Computed values

When a nanosheet of WSSe [P3m1, trigonal] (4 layers) is calculated with r²SCAN+D3(BJ) (remark: doubtful), the work function Φ is 3.42 eV. When the (110) facet of NiCuAl2 [P4/mmm, tetragonal] (4.1 Å film) is calculated with PBE, the work function Φ is 4.68 eV. We ran PBE on the (010) facet of WPdSi [Pnma, orthorhombic] (5.5 Å film) and found that its work function Φ is 4.59 eV. When a (10-10)-oriented film of MnSb (about 10 Å thick, with P for the outermost Sb) is calculated with r2SCAN, the work function Φ is 4.72 eV. When the (010) facet of Pb2Si [Imm2, orthorhombic] (13.9 Å film) is calculated with LDA (remark: doubtful: the cells may differ in a second way, such as a distortion that only some of them made, so their differences needn't come from the stated change), the work function Φ is 3.90 eV. When the (010) facet of ordered Mg0.25Cd0.25Zn0.5O [Amm2, orthorhombic] (12.0 Å film) is calculated with revPBE, the work function Φ is 5.27 eV. When the (11-20) facet of GeSiCSn [P3m1, trigonal] (5.6 Å film) is calculated with PBE+D3(BJ), the work function Φ is 4.91 eV. We ran PBEsol on the (100) facet of ThCo2Si2 [I4/mmm, tetragonal] (4.0 Å film) and found that its work function Φ is 4.19 eV. We ran PBEsol on a sheet of TaNbTe2Se2 and found that its work function Φ is 5.29 eV. We ran PBEsol on the (110) facet of tetragonal MoGe2 (4.7 Å film) and found that its work function Φ is 4.51 eV. We ran PBE on the (110) facet of RhPt [P4/mmm, tetragonal] (5.8 Å film) and found that its work function Φ is 5.39 eV. We ran LDA on the (010) surface of ZrTiSi2 [P21/m] (3.7 Å film) and found that its work function Φ is 4.26 eV. When the (010) facet of TiIrO4 [Cmmm, orthorhombic] (6.5 Å film) is calculated with PBE, the work function Φ is 6.05 eV. When the (110) surface of AuCuCd2Pb2 [F222] (9.5 Å film) is calculated with PBE, the work function Φ is 3.91 eV. When the (101) surface of ThCr2Si2-type BaRh2As2 [I4/mmm] (11.5 Å film) is calculated with PBEsol, the work function Φ is 4.12 eV. When a nanosheet of CoSBr [Pmmn, orthorhombic] (1 layer) is calculated with vdW-DF-cx, the work function Φ is 5.50 eV.